## orthorhombic Au3Ag (Pmm2, #25)
hybrid DFT (HSE06) results
remark: doubtful: it includes the strain energy of another functional's geometry
heat of formation: -0.04 eV/atom